DFT results

At the rev-vdW-DF2 level, the reaction Rh(C2H4)2(Cp)* → Rh(C2H4)2* + (Cp)* on Rh(111) precovered with 7.6 CO per nm² (1.57 nm² cell) (remark: DFT didn't follow the whole path) shows a r(Rh···C) of the scissile bond in the transition structure of 2.26 Å, a ν_imag of the transition state (magnitude, slab frozen) of 36 cm-1, a transition-state net Bader charge of the adsorbate of 0.57 e and a ΔZPE‡ (forward) of -0.03 eV.